Computed values

1. MgCoH3 (Pm-3m), start: r²SCAN: DFT (r2SCAN) energy gap E_g of the r²SCAN calculation used as input to G₀W₀ 1.28 eV
2. CrNbO4 (Cmmm), start: r²SCAN: DFT (r2SCAN) energy gap E_g of the r²SCAN calculation used as input to G₀W₀ 0.61 eV
3. Li2CrVO4 (P2/m), start: r²SCAN: DFT (r2SCAN) energy gap E_g of the r²SCAN calculation used as input to G₀W₀ 0.48 eV
4. CdNi2O3 (P-3m1), start: r²SCAN: DFT (r2SCAN) energy gap E_g of the r²SCAN calculation used as input to G₀W₀ 1.22 eV
5. MnSO4 (I-42m), start: r²SCAN: DFT (r2SCAN) energy gap E_g of the r²SCAN calculation used as input to G₀W₀ 4.12 eV
6. CrO(OH) (R3m): DFT (r2SCAN) energy gap E_g of the r²SCAN calculation used as input to G₀W₀ 2.88 eV
7. CoMnO3 (R-3), start: r²SCAN: DFT (r2SCAN) energy gap E_g of the r²SCAN calculation used as input to G₀W₀ 0.68 eV
8. MnAs2O6 (P-31m): DFT (r2SCAN) energy gap E_g of the r²SCAN calculation used as input to G₀W₀ 2.15 eV